Calculated properties

compound  space group  system  functional  result
TaCoP  Pnma, orthorhombic  -  G₀W₀@PBEsol  electron lifetime at 2 eV (G0W0 on PBEsol) 6.1 fs; electron inelastic mean free path at 2 eV (G0W0 on top of PBEsol) 1.5 nm; electron inelastic mean free path at 5 eV (G0W0 on top of PBEsol) 0.7 nm; PBEsol+G0W0 quasiparticle lifetime of holes 2 eV below the Fermi level 4.1 fs; inelastic mean free path λ_h for holes at 2 eV from one-shot GW with a PBEsol starting point 0.6 nm
MgCu4In  F-43m, cubic  start: PBEsol  G₀W₀@PBEsol  electron lifetime at 2 eV (G0W0 on PBEsol) 18.5 fs; electron inelastic mean free path at 2 eV (G0W0 on top of PBEsol) 13.7 nm; PBEsol+G0W0 quasiparticle lifetime of holes 2 eV below the Fermi level 12.2 fs; inelastic mean free path λ_h for holes at 2 eV from one-shot GW with a PBEsol starting point 1.5 nm; electron inelastic mean free path at 5 eV (G0W0 on top of PBEsol) 3.51 nm